Calculated properties

rev-vdW-DF2 predicts that the reaction MoH2Cp2* + H* → MoHCp2* + H2* on Mo(110) precovered with 11.4 H per nm² (1.75 nm² of surface per periodic cell) (remark: this method missed its lab check on clean surfaces' barriers; an adsorbed state may be short-lived; the barrier may be far too high, as the path may not begin at the reactant's lowest pose) has an Ea relative to separately adsorbed reactants of 3.10 eV.